Computed values

monoclinic Ge$_2$CO$_6$ (C2) by WC -> electron effective mass 0.56 mₑ
hexagonal chromium monoarsenide (P6$_3$/mmc) by PET-OMat-S (machine-learned potential) -> heat of formation -0.2 eV per atom
Al2SeS, sheet, +1.5% biaxial strain in its plane by RPBE -> EA 3.9 eV
hexagonal ZrSiC$_2$ (P6$_3$mc) by PBEsol -> electron effective mass 0.46 mₑ